DFT results

Task: estimate the ωB97M-V//r2SCAN+rVV10 result for the reaction [C2H5O]* + Ru(tmm)(CO)3 → [C2H5O]Ru(tmm)(CO)2* + CO (Ru(tmm)(CO)3 = tricarbonyl(trimethylenemethane)ruthenium) at a full inhibitor layer of ethanol (bound by EtOH + OH* → C2H5O* + H2O; 4.1 per nm²), less one molecule per cell, on non-crystalline TiO₂ with 4.1 surface OH groups per square nanometer (slab cell with a surface area of 1.46 nm²) (remark: not checked against measurements; one patch of a glass that a learned potential made).
Answer: ΔE_rxn (separated reactants → adsorbed products) 0.04 eV and reaction energy to the fully separated products, referenced to the separated reactants 0.31 eV

Q: What does ωB97M-V/SMD//B3LYP-D4 give for the aqueous cleavage of the B-O bond of B(OH)2-OB(OH)2 (a cluster model of B2O3) by HF with H3O⁺ (3 further explicit waters, etchant at 1 mol/L, its parts already together, an alternative to the lowest path found, associative path) (remark: this method missed its lab check)?
A: The largest free energy barrier at 25 °C measured from the reactants or any preceding minimum is 50.6 kJ mol⁻¹.

Task: estimate the HSE06 (relaxed in HSE06) result for O_i in low-density a-InGaZnO₄ (ρ = 5.24 g/cm³) (at a site where it rests at charge 0 as a peroxide ion, with O bonded to Ga at 1.99 Å, In at 2.21 Å, and O bonded to Zn at 2.07 Å, In at 2.25 Å, Zn at 2.29 Å) (remark: a learned potential made the glass; not checked against measurements, and a related check on crystals missed; one site in one model; includes a lasting rearrangement of the glass).
Answer: ε(0/2-) − Ev 1.38 eV

Q: What does LAK on r2SCAN geometries give for an O atom (bonded to 1 In, 1 Ga and 1 Zn; 3.40 Å from the defect) at an O vacancy (charge +2; the missing O was bonded to 2 In and 1 Ga; nearest metals In at 2.4 Å, Ga at 2.6 Å, Ga at 2.8 Å, In at 3.0 Å and Ga at 3.2 Å) in amorphous indium gallium zinc oxide with an atomic ratio of In:Ga:Zn = 1:2:1 (remark: such values missed their lab check; a learned potential made the glass)?
A: The ¹⁷O quadrupole coupling constant (C_Q) is 5.24 MHz.

Task: estimate the r2SCAN+rVV10 result for Ca and Zr co-doped wurtzite Al₀.₇₅Sc₀.₂₅N (2.08% and 2.08% of cation sites, respectively) (0 GPa, Al₃₄Sc₁₂ZrCaN₄₈ quasirandom supercell, single configuration).
Answer: average Bader charge of Al 2.49 e, average Bader charge of Sc 1.88 e, average Bader charge of Ca 1.42 e, average Bader charge of Zr 2.32 e and average Bader charge of N -2.31 e

Task: estimate the r2SCAN (VASP) result for Tl_Si at the (111) intrinsic stacking fault in Si (Fd-3m) (net charge -1 e).
Answer: net atomic charge of Tl from Bader analysis, site nearest the fault plane -0.3 e, d_min(Tl–Si) at the site closest to the fault plane 2.538 Å, off-center displacement of Tl at the site closest to the fault plane 0.03 Å, net atomic charge of Tl from Bader analysis, far from the fault -0.3 e, d_min(Tl–Si) far from the fault 2.525 Å and Tl off-site displacement (far from the fault plane) 0.00 Å

Task: estimate the r2SCAN+rVV10 result for one H2O molecule in glassy Sc₂O₃ (at rest in the lowest-energy site of one cell, centered 1.58 Å from the nearest atom of the pristine glass, shortest contact H–O 1.40 Å) (remark: a learned potential made the glass; bonds of the glass change; for the intact gas, which may also react with the glass).
Answer: net AIM charge on the molecule -0.08 e, bond length (maximum over the molecule's bonds) 1.049 Å, maximum displacement d_max of any glass atom 0.84 Å and glass strain energy 0.98 eV

Q: What does PBEsol ΔSCF on r2SCAN+rVV10 geometries give for a surface Mo atom (bonded to 10 Mo, and to 2 C of the adsorbate; level with the adsorbate-free surface's top heavy atom; one of 2 alike) beside reacted C2H4 (split into C2H2 (on Mo) and 2 × H (on Mo)) on clean Mo(110) surface (at a coverage of 0.89/nm²) (remark: other products may be lower)?
A: The Mo 3d5/2 core-level binding energy relative to EF (calibrated against one experimental peak) is 227.72 eV and the Mo 3d5/2 chemical shift referenced to the substrate's own Mo 3d5/2 line is -0.18 eV.

Q: What does harmonic transition-state theory on r2SCAN+rVV10//rev-vdW-DF2 give for the reaction Mo((CH3)3CNH2)((CH3)3CN)(NH2)* → Mo((CH3)3CN)(NH2)* + (CH3)3CNH2* on Mo/N-terminated β-Mo2N(001) (remark: the same calculation in rev-vdW-DF2 missed its lab check on barriers; the program warned about an electronic state; the saddle is mainly another motion than the bond's breaking)?
A: The 300 °C reverse rate constant per site at unit coverages, log10(k/s⁻¹) is 4.3.

Q: What does PBEsol on r2SCAN geometries give for tin diffusion via vacancies in NZr (Fm-3m) (N-site substitutional–vacancy pair, vacancy also on the N site) (remark: not checked against measurements; activation energies built on it missed their lab check)?
A: The 3D migration barrier is 3.20 eV and the energy of the highest solute–vacancy exchange transition state above the lowest-energy solute–vacancy pair is 2.42 eV.

Q: What does r2SCAN+rVV10 give for a C atom (in C9H24HfN3; bonded to 3 H and C; one of 3 alike) of the adsorbed product of the step Ge-H* + Hf(NEtMe)4 → Ge-Hf(NEtMe)3* + HNEtMe on H–Ge(100)(2×1) with one Ge–H bond per dimer atom (at a coverage of 0.78/nm²) (remark: the product may have lower forms)?
A: The C-H bond distance is 1.09 Å, the d_C-C is 1.51 Å and the height above the topmost non-hydrogen atom of the adsorbate-free surface is 4.8 Å.

Q: What does DFT (LDA) give for perovskite BaSnO3 ((111) film at +2% biaxial strain, space group R-3c, pseudocubic axes a ≤ b ≤ c, single domain at 0 K and fixed strain) (remark: not checked against measurements; functionals give different space groups)?
A: The mean static relative permittivity is 21.3, the static out-of-plane permittivity is 20.5, the εs along a is 21.3, the zero-frequency dielectric constant for E ∥ b is 21.3 and the zero-frequency relative permittivity for E ∥ c is 21.3.

Task: estimate the r2SCAN + T-matrix and Boltzmann transport result for the P_Sn defect in rutile O₂Sn (P4₂/mnm) (charge state +1, free-carrier scattering neglected, defect concentration 1 × 10²⁰ cm⁻³) (remark: this method missed its lab check on dopants that give free carriers).
Answer: average defect scattering rate of 1.5 THz phonons from mass contrast alone 0.40 ns⁻¹, average defect scattering rate of 2 THz phonons from mass contrast alone 1.3 ns⁻¹, average defect scattering rate of 3 THz phonons from mass contrast alone 7.1 ns⁻¹, average defect scattering rate of 4 THz phonons from mass contrast alone 27 ns⁻¹, average defect scattering rate of 6 THz phonons from mass contrast alone 57 ns⁻¹ and average defect scattering rate of 8 THz phonons from mass contrast alone 40 ns⁻¹

Task: estimate the r2SCAN-D4/SMD//B3LYP-D4 result for SiCl₄ + HF → HCl + SiFCl₃ (in water) (1 M undissociated species in pure water, implicit solvent only) (remark: checked against only a few measurements; the continuum hydrates HF too weakly).
Answer: G(products) − G(reactants) at 25 °C -44.8 kJ mol⁻¹

Q: What does rev-vdW-DF2 give for Al(CH3)2Br adsorbed on Al-terminated γ-TiAl(110) (remark: this method missed its lab check on binding energies)?
A: The harmonic free energy of adsorption at 10 Pa and 200 °C is 0.04 eV, the harmonic free energy of adsorption at 10 Pa and 300 °C is 0.32 eV and the harmonic free energy of adsorption at 10 Pa and 400 °C is 0.59 eV.

Task: estimate the transition-state theory on r2SCAN+rVV10 result for the reaction O-H* + Ru(chd)(CO)3 → O-Ru(CO)3(chd·H)* (Ru(chd)(CO)3 = tricarbonyl(1,3-cyclohexadiene)ruthenium) on amorphous Al2O3 with 7.2 OH per nm² (1.11 nm² cell, gas at 10 Pa) (remark: this method missed its lab check on sticking probabilities; a lower path may exist; one patch of a glass that a learned potential made; the slab has a lower form; with estimated vibrations).
Answer: log10 of the prefactor of the reaction from the adsorbed state in s⁻¹ at 250 °C 13.4 and log10 k_fwd (k_fwd in s⁻¹, adsorbed reactant) at 250 °C -5.2

Task: estimate the transition-state theory on r2SCAN+rVV10 result for the reaction N-H* + MoCl5 → N-MoCl4* + HCl on amorphous Si₃N₄ film surface with NH₂ and NH site densities of 4.3 and 4.3 nm⁻², respectively (1.16 nm² periodic slab, gas held at 10 Pa) (remark: this method missed its lab check on sticking probabilities; its edge-sharing tetrahedra may be unusually reactive; one patch of a glass that a learned potential made; the slab has a lower form).
Answer: base-10 logarithm of the reactive sticking coefficient, 250 °C 0.0

Task: estimate the PBE0-D3(BJ)//ωB97X-D3(BJ) result for the gas-phase ion-pair formation e⁻ + ZrEtCl3 → ZrCl3⁻ + C2H5⁺ + e⁻ (remark: not checked against measurements; a ground state's spin is unsure).
Answer: thermochemical threshold Eth(0 K) 9.62 eV

Task: estimate the DFT-r2SCAN result for normal Al-O bond near the interface of a-Al₂O₃ on a-SiO₂ (0.6 Å into the amorphous Al2O3 from interface 1, total charge 0, reaction: Al-O + H2O → Al-OH + H-O) (remark: one path at one site in one model; the bonds that change differ from those named; an end point may not be fully relaxed; more than one step, with one saddle converged; not checked against measurements).
Answer: ETS − E(site⁰) − E(H₂O, gas) -0.02 eV

Task: estimate the LDA + Kubo-Greenwood on PBEsol geometries result for randomly placed H atoms on C sites in TaC (Fm-3m) (12.0 per 100 lattice sites, or 24% of the C sites, atoms at rest, averaged over directions) (remark: not checked against measurements).
Answer: residual resistivity ρ0 137 uOhm cm and concentration-normalised residual resistivity of the defects 11 μΩ cm per % of sites

Task: estimate the r2SCAN on r2SCAN+rVV10 geometries result for a Cl atom (bonded to Al, and to Ru of the surface) of intact adsorbed AlMe2Cl on (2×2)-O/Ru(0001) (0.25 ML, hcp hollow) (at a coverage of 0.99/nm²).
Answer: ground-state Bader charge of Cl -0.68 e, Bader charge of Cl with the core hole (hole charge included) -0.07 e and Bader electron gain ΔN of the adsorbate in response to core ionization (overestimates the transferred charge) 0.38

Task: estimate the r2SCAN+rVV10 result for atomic oxygen adsorbed on the clean (0001) facet of Ti (surface coverage 0.84 /nm²) (remark: the slab's magnetism is unchecked; the slab's magnetism is probably much exaggerated; some Bader basins are ill defined).
Answer: net Bader charge of the adsorbate -1.28 e

Task: estimate the r2SCAN+rVV10 result for single Ru atom on freestanding InSe monolayer with one Se vacancy in the top Se layer (at its adsorption site for approach from above, sheet supercell of 63 atoms).
Answer: E_HOMO − E_vac (atom side) -5.77 eV and LUMO level, with the atom-side vacuum level as zero -4.40 eV

Task: estimate the rev-vdW-DF2 result for CH₃C(CH₂)NCCH₃* on Al-terminated θ-CuAl₂(001).
Answer: net Bader charge of the adsorbate -2.21 e, ΔΦ_ads at an area of 1.46 nm² per adsorbate -0.37 eV and highest harmonic wavenumber of the adsorbate 3032 cm⁻¹

Task: estimate the r2SCAN-D4//ωB97X-D3(BJ) result for the gas-phase dissociation SnH3Et → SnH2Et + H (remark: not checked against measurements).
Answer: BDE(0 K) 3.10 eV

Task: estimate the LDA + Kubo-Greenwood on PBEsol geometries result for antisite disorder in Al2Ti (Cmmm) (long-range order parameter 0.74, where 1 is ordered and 0 random, atoms at rest, averaged over directions) (remark: not checked against measurements; run without spin, though such a defect may be magnetic).
Answer: residual resistivity ρ0 145 uOhm cm

Task: estimate the r2SCAN+rVV10 result for (Ga, Ta)-codoped t-ZrO₂ (P42/nmc) with dopants on 3.12% and 3.12% of cation sites, respectively (0 GPa, Zr₃₀GaTaO₆₄ quasirandom supercell, single configuration) (remark: not checked against measurements).
Answer: orientationally averaged ε∞ 5.09

Task: estimate the binary-encounter-Bethe (BEB) theory on Hartree-Fock orbitals with an ωB97M-V threshold result for gaseous Sr(allyl) (name: (allyl)strontium) (remark: not checked against measurements).
Answer: Maxwellian EII rate coefficient at kT_e = 2 eV 6.8e-15 m³/s, Maxwellian EII rate coefficient at kT_e = 3 eV 2.1e-14 m³/s, Maxwellian EII rate coefficient at kT_e = 5 eV 6e-14 m³/s and Maxwellian EII rate coefficient at kT_e = 10 eV 1.6e-13 m³/s

Task: estimate the r2SCAN ΔSCF result for an O atom (neighbours Ga at 1.94 Å (which has 6 O), In at 2.06 Å (6 O), In at 2.12 Å (6 O)) in amorphous In-Ga-O with In:Ga = 3:1 (non-defective cell, melt-quench realization 4) (remark: not checked against measurements; a learned potential made the glass).
Answer: O 1s core-level binding energy shift relative to the O average in the defect-free film -0.40 eV

Q: What does DFT-r2SCAN give for an O atom (bonded to 1 In and 3 Zn; 3.73 Å from the defect) at interstitial H (charge -1; as a hydroxyl; nearest metals Zn at 2.4 Å, Ga at 2.5 Å, Zn at 2.6 Å, In at 2.8 Å and In at 3.0 Å) in amorphous In-Ga-Zn oxide (In:Ga:Zn = 5:1:6) (remark: not checked against measurements; a learned potential made the glass; it may ionize in a larger cell; metals trap two of the electrons, and in HSE06 such forms are almost never as stable as charge +1; without the cell's charged background, about 0.2 eV higher per unit of positive charge; with the core hole its sign may differ)?
A: The initial-state O 1s core-level shift (CLS) from the mean O binding energy in the defect-free film is 0.34 eV and the initial-state O 1s core-level binding energy shift relative to the same atom in the defect-free structure is 0.28 eV.

Q: What does RPBE give for H at the Σ7 (321)[-111] symmetric tilt grain boundary in fcc Rh (1.23 solute atoms per nm²) (remark: the same calculation in r2SCAN missed its lab check)?
A: The strongest-binding-site segregation energy, relative to the most stable site in bulk Rh (negative if bound) is -0.22 eV.

Q: What does RPBE give for CsCl-structured RuAl(110) on both sides of 7.9 B atoms per square nanometre (stacking from bottom to top, close-packed rows parallel) (remark: the same calculation in r2SCAN missed its lab check; an idealized interface)?
A: The work of separation for the easiest cleavage plane is 3.85 J m-2.